First-principles data

Within r2SCAN, Zr2VN3 (Amm2) is found to have an electron-phonon coupling strength λ of 0.777 and a 300 K electron mean free path of 2.518 nm.
Within HSE06, CdHgZn3S3Te2 (Cm) is found to have a lattice parameter a of 13.76 Å, a cell length b of 4.163 Å, a unit-cell parameter c of 10.20 Å, a calculated density of 5.622 g/cc, a mean nearest-neighbour distance of 2.458 Å and an angle β between the conventional lattice vectors a and c of 119.5 degrees.
Within PBEsol, rhombohedral Ge₃Si₁₁ (#160) is found to have a CBM effective mass of 0.26 m₀.
rhombohedral ordered Ge₀.₂₅Si₀.₇₅ (#160) was studied in HSE06, where its calculated energy band gap equals 1.10 eV.
delafossite AgAlO₂ (#166) (under biaxial strain of -0.5% in the (0001) plane) was studied in LAK, where its strain energy equals 0.825 meV atom⁻¹ and its average in-plane stress (σxx + σyy)/2 (tensile > 0) equals -1.972 GPa.
hexagonal BaAuP (#194) was studied in PET-MAD-S 1.6 (machine-learned potential), where its atomic volume equals 25.7 Å3/atom.
Within PBEsol, cubic MgLaZnIn (#216) is found to have a lowest optical phonon frequency at Γ (imaginary shown as negative) of 97.01 cm⁻¹.
orthorhombic ZrGeO₄ (#65) was studied in r²SCANh, where its calculated direct gap Eg,dir equals 2.898 eV.
Within PBEsol, trigonal BaYCu₂Ge₂ (#164) (remark: without LO-TO splitting) is found to have a highest phonon wavenumber at q = 0 (without LO–TO splitting) of 208 cm⁻¹.
MgNiO2 (I41/amd) was studied in PBEsol (remark: not the ground state), where its elastic stiffness coefficient c13 equals 110.9 GPa, its elastic stiffness coefficient c33 equals 323.9 GPa, its elastic stiffness coefficient c44 equals 94.38 GPa, its largest local magnetic moment (spin contribution) equals 1.395 μB, its Poisson's ratio (Voigt–Reuss–Hill average) equals 0.270 and its vL (polycrystal) equals 7.658 km/s.
tetragonal InP (#136) was studied in r2SCAN, where its vL (polycrystal) equals 4.600 km/s, its shear sound speed (polycrystalline) equals 2.304 km/s and its Debye temperature (elastic) equals 256.1 K. Experimentally, InP (F-43m) has a transverse speed of sound of 3.08 km/s and a Debye temperature of 321 K. Experimentally, InP (zincblende, F-43m) has a longitudinal speed of sound of 5.13 km/s (300 K).
Within PBEsol, tetragonal CaMgGa₃ (#119) is found to have an E_f of -0.40 eV/atom.